Formula, Symmetry, Functional, Remark, Result
Cs2ZnCl2F3, Cmmm, r2SCAN meta-GGA, -, N(E) within ~0.4 eV of EF 0.335 states/eV per atom; largest normal-mode wavenumber at the simulation cell's Brillouin-zone center 488.9 cm-1
La3GeS2, "Immm, #71", DFT (PBEsol), -, N(E) within ~0.4 eV of EF 0.384 states/eV per atom; largest normal-mode wavenumber at the simulation cell's Brillouin-zone center 239.9 cm-1
L10 PdZn, "P4/mmm, #123", rSCAN, -, N(E) within ~0.4 eV of EF 0.306 states/eV per atom
Au2Pb2BiSb, "P-4m2, #115", SCAN+rVV10, doubtful, N(E) within ~0.4 eV of EF 0.307 states/eV per atom
Sc4Zn3CuSn4, "Imm2, #44", r2SCAN meta-GGA, -, N(E) within ~0.4 eV of EF 0.401 states/eV per atom
Pd6CuNiZn4, "I4/mmm, #139", OFR2, -, N(E) within ~0.4 eV of EF 0.605 states/eV per atom
CaZnGa2Al, "F222, #22", DFT-LDA, -, N(E) within ~0.4 eV of EF 0.208 states/eV per atom
W4V2CN5, "P3m1, #156", r2SCAN meta-GGA, -, N(E) within ~0.4 eV of EF 0.530 states/eV per atom